First-principles data

formula & space group & case & method & result \\
\hline
orthorhombic ordered CdS₀.₅Se₀.₅ & Pmm2, No. 25 & Cl_S center (site 2 of 2), 1-in-6 replacement & r2SCAN & lattice constant a 4.291 Å; lattice constant b 12.82 Å; lattice constant c 6.067 Å; mean distance from the doped site to its 4 nearest neighbours 2.795 Å; change in volume per atom 2.539 % \\
AgAlSe2O8 & C2/m & Ge substituting for Al, 1 in 4 & r2SCAN+rVV10 & calculated widest gap near the Fermi level 1.629 eV; calculated gap between filled and empty levels 0.000 eV \\